Calculated properties

crystal  symmetry  functional  mass per unit volume [g/cm3]  formation energy with respect to competing phases [meV atom⁻¹]  cohesive energy per atom [eV per atom]  density of states at the Fermi level [per eV per atom]
ScRh2Cu  Fm-3m  r²SCAN  9.04  81  5.20  0.99